Simulation summary

rev-vdW-DF2 run on (101)-oriented alpha-cristobalite SiO2 with 4.9 Q3 Si-OH surface sites per nm², band of the Si-O stretch of OH bonded to Si (mixed with the motion of the slab's own bonds; one mode per cell) at the reacting site before the step O-HfCl3* + MeOH → O-HfCl2(OMe)* + HCl (earlier: HfCl4 binds at O-H and loses Cl as HCl), 1.6 nm² cell (remark: not checked against measurements) finished: out-of-plane IR intensity per cell = 1.2 km/mol